Formula; Space group; Theory; Result; observed
cubic perovskite PbSnO3; -; GGA-PBE; bulk modulus 146 GPa; -
CsCl-type RbI; Pm-3m; GW (G0W0@PBE); theoretical smallest direct gap 5.469 eV; RbI (rocksalt, Fm-3m): band gap = 6.1 eV